Simulation summary

amorphous SiO2 with 4.1 OH per nm², ZrCl4 adsorbed on a full inhibitor layer of (dimethylamino)trimethylsilane (bound by SiMe3(NMe2) + H* → SiC3H9* + C2H7N; 2.8 per nm²), less one molecule per cell,, 1.45 nm² cell; HSE06-D3(BJ)//r2SCAN+rVV10 (remark: not checked against measurements; one patch of a glass that a learned potential made; the slab has a lower form); molecular adsorption energy (negative if bound): -0.98 eV